outward diffusion of O at the Pd(111) surface, the most weakly bound atom of an adsorbed layer of 10.1 O atoms/nm² (6 per cell), with the others left on the surface, from its most stable site 2.15 to 4.3 Å deep to that up to 2.15 Å deep by BEEF-vdW on rescaled rev-vdW-DF2 geometries (remark: not checked against measurements; the saddle leads to a state with another adatom moved) -> overall energy barrier without zero-point correction 0.39 eV
gaseous SnF3Br, name: bromotrifluorotin by binary-encounter-Bethe (BEB) theory on G0W0 levels//ωB97X-D3(BJ) (remark: not checked against measurements) -> E(σ_max) for electron-impact ionization 90 eV
short-circuited W(110)/Hf₀.₅Zr₀.₅O₂(001)/W(110) capacitor with a polar Pca2_1 film, thickness 8 cation planes, ordered alloy, bcc W electrodes strained onto the film, abrupt single-domain, P with respect to cubic fluorite, polarized bottom→top, an extra O atom sitting between cation planes 3 and 4 counted from the bottom, one per 79 Å², no net cell charge, planes counted from the interface the polarization points away from by r²SCAN+rVV10 (remark: not checked against measurements) -> mean cation Bader charge q_Bader in cation plane 7 2.66 e, mean cation Bader charge q_Bader in cation plane 8 2.28 e
MgZnO2 (Pmc21) with Ge on 3.12% of the Mg sites (6.6×10²⁰ cm⁻³), ordered alloy, periodic array of neutral dopants, at the undoped r2SCAN lattice, no spin-orbit coupling by r2SCAN (remark: not checked against measurements; one dopant per cell can't show mixed charge states) -> host-band free-carrier count per dopant 0.00
rutile SnO₂ [P4₂/mnm, no. 136], Ag replacing Sn, charge 0, spin 1/2, about C2h symmetry, nucleus: Sn with 6 O at 2.06 to 2.07 Å, 5.73 Å from the atom with the most spin, mean of 4 alike by r²SCAN on HSE06 geometries -> spin density integrated over the atom's Voronoi cell 0.000 electrons
O/GaAs(110) with 17.7 O atoms nm⁻² adsorbed on the originally clean surface, reaction O(g) → O(surface), periodic surface cell, 1.35 nm² in area by rev-vdW-DF2//r²SCAN+rVV10 (remark: r2SCAN+rVV10 missed its lab check on metals; a rebuilt layer, which a real surface needn't reach) -> coverage-averaged reaction energy, 0 → this coverage -5.46 eV
the reaction SiH3Cl* → SiH2Cl* + H* on Si-terminated CoSi2(111) precovered with 0.7 iPr-dad per nm², 1.49 nm² cell, iPr-dad: 1,4-diisopropyl-1,4-diazabutadiene by harmonic transition-state theory on RPBE//rev-vdW-DF2 (remark: the saddle is mainly another motion than the bond's breaking; DFT didn't follow the whole path) -> log10 of the reverse reaction rate per site in s⁻¹ at unit coverages and 300 °C 2.2, log10 of the reactive sticking coefficient at 300 °C, neglecting site blocking by the layer -7.8
GaN, Ca replacing Ga adjacent to P replacing N, total spin moment of 0 μB in the +1 charge state and 1 μB in the 0 charge state, with a metastable structure in the 0 charge state by HISS (remark: a lower electronic state was found; such values missed their lab check) -> vertical emission energy for recombination of a conduction band electron with the defect in charge state +1 0.07 eV, vertical photoionization energy for hole emission from charge state +1 3.99 eV
antipolar Pbca-HfO₂ with 6.25% of the host cations replaced by aluminum and 6.25% by tantalum, in-plane cell vectors of the polar phase's (001) plane scaled by 0% biaxial strain, own orientation of lowest energy, one special quasi-random Hf₂₈Al₂Ta₂O₆₄ cell by HSE06 on r²SCAN+rVV10 geometries (remark: not checked against measurements) -> energy of the highest filled state with respect to the polar Pca2_1 film's, with the anions as the alignment reference -0.04 eV, ΔE_C relative to the polar Pca21 film (aligned at the anions) -0.16 eV
Ru [P6₃/mmc, no. 194], Si_Ru + N_i defect complex, pair at 1.70 Å in a cell of 96 lattice sites, no bridging host atoms, 4 Ru in the first shell of N by RPBE on rescaled r²SCAN geometries (remark: not checked against measurements; the interaction reaches far, so further shells and periodic images may matter) -> binding energy (positive for attraction) 0.407 eV
Ga₂O₃ (amorphous), Ga atom (bonded to 5 O and 1 H; to 5 O without the defect; 2.15 Å from the defect) at interstitial H (charge -1; as H on metal; nearest metals Ga at 1.5 Å, Ga at 2.2 Å, Ga at 2.7 Å, Ga at 2.8 Å and Ga at 2.9 Å) by HSE06 on r²SCAN geometries (remark: such values missed their lab check; a learned potential made the glass; usually not the lowest form at this charge) -> C_Q (e²qQ/h) of ⁷¹Ga -12.7 MHz
hydrogenated amorphous silicon carbide (SiC:H) with 42% H (modelled as Si40C44H60), reaction Si-C + CH3OH → Si-OCH3 + H-C of one molecule with one Si-C bond, at one 1.91 Å bond picked for a low transition state, with the attacked Si bonded to 1 H and 3 C, and the leaving C to 1 H and 3 Si at angles of 101°, 103° and 131° to the bond by rev-vdW-DF2 on r²SCAN+rVV10 geometries (remark: not checked against measurements; the glass is a bond-switching model) -> energy of the pre-reaction complex relative to the gas-phase molecule and the bare glass 0.42 eV
amorphous In-Ga-O with In:Ga = 1:5, nearest metal to an H on metal at an O vacancy holding two H (charge +2) by LAK ΔSCF on r²SCAN geometries (remark: not checked against measurements; a learned potential made the glass; without the cell's charged background, about 0.2 eV higher per unit of positive charge; some sites include a lasting rearrangement of the glass) -> mean Ga 2p core-level binding-energy shift over 9 Ga sites (relative to the Ga mean in the defect-free film) 0.24 eV, min. ΔBE(Ga 2p) (9 Ga sites, vs. mean Ga BE of the defect-free film) -0.09 eV, highest Ga 2p core-level shift among 9 Ga sites, relative to the mean Ga 2p binding energy of the defect-free film 0.59 eV, ΔE_B(Ga 2p) averaged over the 4 sites with a first coordination shell of 3 O and 1 H, measured from the mean Ga value in the film without defects 0.36 eV, ΔE_B(Ga 2p) averaged over the 5 sites with a first coordination shell of 4 O and 1 H, measured from the mean Ga value in the film without defects 0.14 eV
amorphous Ga-Zn oxide (Ga:Zn = 2:1), Ga atom (bonded to 4 O; 3.52 Å from the defect) at interstitial H (charge -1; as H on metal; nearest metals Ga at 1.6 Å, Ga at 2.5 Å, Zn at 2.6 Å, Ga at 2.9 Å and Ga at 3.1 Å) by HSE06 on r²SCAN geometries (remark: such values missed their lab check; a learned potential made the glass; usually not the lowest form at this charge) -> C_Q (e²qQ/h) of ⁷¹Ga -19.3 MHz
MoN [Pnma, no. 62], Zr diffusion via vacancies, substituting for Mo, with an Mo vacancy partner, cell setting b < c < a by optB86b-vdW on r²SCAN geometries (remark: not checked against measurements; the perfect host can distort, which makes this less sure; a structure wasn't relaxed in its final electronic state) -> vacancy–solute binding energy, positive for attraction 0.49 eV
4H-SiC [P63mc], P on C's site next to Si on C's site, 4H polytype, charge +1, on the C site with 4 Si at 1.88 to 1.90 Å and the C site with 4 Si at 1.89 Å, atom: C with 4 Si at 1.87 to 1.91 Å, 3.1 Å from the defect by r²SCAN ΔSCF (remark: such values missed their lab check) -> C 1s XPS chemical shift vs. the equivalent site in the defect-free crystal 0.47 eV, C 1s core-level binding energy shift relative to the average over C sites in the perfect crystal 0.50 eV, C 1s initial-state CLS vs. the equivalent site in defect-free bulk 0.52 eV, final-state contribution to the C 1s core-level shift relative to the same site in the perfect crystal -0.05 eV
amorphous In-Zn oxide (In:Zn = 1:5), O atom (bonded to 2 In and 2 Zn; to 1 In and 3 Zn without the defect; 2.86 Å from the defect) at an O vacancy (charge 0; the missing O was bonded to 1 In and 3 Zn; nearest metals Zn at 1.3 Å, Zn at 1.5 Å, Zn at 2.1 Å, In at 2.6 Å and In at 3.4 Å) by r2SCAN (remark: such values missed their lab check; a learned potential made the glass; includes a lasting rearrangement of the glass) -> ¹⁷O QCC (C_Q) 4.89 MHz, EFG tensor asymmetry 0.65
Si(100)-(2×1), with one F on each dimer atom, one impact of a neutral 25 eV Kr atom, incident along the normal, on a line that passes 1.31 Å from Si 2.5 Å below the top and 0.63 Å from Si 3.9 Å below the top, slab at 0 K, depths below the host's highest atom, negative above it by r²SCAN molecular dynamics (remark: one trajectory, not a mean) -> projectile depth after 636.2 fs 1.90 angstrom
amorphous mixed oxide of indium, gallium and zinc in the atomic proportions 1:3:6, O atom (neighbours Zn at 1.96 Å (which has 4 O), Zn at 2.00 Å (4 O), Zn at 2.05 Å (4 O), Zn at 2.19 Å (4 O), In at 2.60 Å (6 O)), defect-free, melt-quenched sample 5, broadened by 1 eV, energy scale aligned to the experimental peak of ZnO by r²SCAN with a full core hole (remark: such values missed their lab check; a learned potential made the glass) -> O K-edge absorption onset at a cross section of 0.25 Mb 532.06 eV, O K-edge XAS centroid (528–548 eV) 538.25 eV, energy of the 1st of 2 peaks in the oxygen K-edge X-ray absorption spectrum 534.7 eV, O K-edge absorption peak energy (2nd of 2 peaks) 539.9 eV
ZnO [P63mc], wurtzite structure, under a constant hydrostatic tension of 2 GPa, in tension along [2-1-10], other stresses relaxed, stress and strain counted from the hydrostatic state by r2SCAN -> effective elastic modulus of the slowest sound wave at tensile strain ε = 17.5% 10.6 GPa
gaseous GeH3Ph, name: phenylgermane by G0W0@ωB97X-D3(BJ)//ωB97X-D3(BJ) (remark: not checked against measurements) -> binding energy of occupied level 14, counted from the highest, with levels of like energy grouped 23.5 eV, binding energy of occupied level 15, counted from the highest, with levels of like energy grouped 26.4 eV
N/Cl anion-codoped Pca21 ZrO₂, N on 1.56% and Cl on 1.56% of the anion sublattice, tetragonal-phase-mediated homogeneous ferroelectric switching, Zr₃₂O₆₂NCl supercell, zero external stress by r2SCAN (remark: the same calculation in r2SCAN+rVV10 missed its lab check; real films switch at far lower fields) -> ideal coercive field from the steepest point of the switching energy profile, forward 10.0 MV/cm, E_c,int from the path's maximum slope, backward direction 9.3 MV/cm
one Au adatom at the triangular-microfaceted B step of the Hf(0001) surface by transition-state theory on r²SCAN+rVV10 with PBEsol's prefactor (remark: this method missed its lab check on barriers; the slab's magnetism may be an artefact) -> rate constant k(25 °C) per path for terrace hops 1.4e+08 s⁻¹, rate constant k(100 °C) per path for terrace hops 9e+08 s⁻¹, rate constant k(250 °C) per path for terrace hops 7.3e+09 s⁻¹, rate constant k(400 °C) per path for terrace hops 2.3e+10 s⁻¹
a single B adatom on W(211) by PBEsol (remark: not checked against measurements) -> adsorption energy referenced to the isolated gas-phase atom (negative if bound) -6.863 eV